| crystal | symmetry | case | method | remark | defect formation energy [eV] |
|---|---|---|---|---|---|
| Cu2O (copper(I) oxide) | Pn-3m, no. 224 | neutral V(O), O-rich limit, 24-atom supercell | r2SCAN | - | 2.55 |
| BaTiO3 (BTO) | Pm, no. 6 | neutral Li(i), supercell size: 30 atoms, reference: pure elements | PBE | doubtful: it includes the strain energy of another functional's geometry | 1.10 |
| AlGaAsSb | R3m, no. 160 | neutral As(Ga), supercell size: 28 atoms, reference: pure elements | PET-MAD-S 1.6 (machine-learned potential) | - | 1.68 |
| PtSeTe | P3m1, no. 156 | neutral Te(Pt), supercell size: 27 atoms, reference: pure elements | PET-OMat-S (machine-learned potential) | - | 1.84 |
| orthorhombic platinum silicide | - | neutral Si(i), Pt-rich limit, 32-atom supercell | PBEsol | - | 6.23 |
| KTaO3 (KTO) | Pm-3m, no. 221 | neutral V(Ta), supercell size: 40 atoms, reference: pure elements | MACE-MPA-0 (machine-learned potential) | - | 17.26 |
| Zr2S3Te | P3m1 | neutral Zr vacancy (3-fold site), 24-atom cell, from the pure elements | LDA | doubtful: it includes the strain energy of another functional's geometry | 4.36 |
| VTi3O8 | Pm, no. 6 | neutral Vac(O) (site 6 of 8), supercell size: 24 atoms, reference: pure elements | PBE | - | 5.80 |